Computed values

regular zirconium-oxygen bond near the interface of amorphous ZrO₂ on amorphous SiO₂ (2.1 Å into the amorphous ZrO2 from interface 1, total charge 0, reaction: Zr-O + H2 → Zr-H + H-O) was studied in r2SCAN (remark: one path at one site in one model; not checked against measurements), where its forward activation energy equals 2.25 eV, its backward barrier equals 0.33 eV and its energy change of the reaction (products minus reactants) equals 1.92 eV.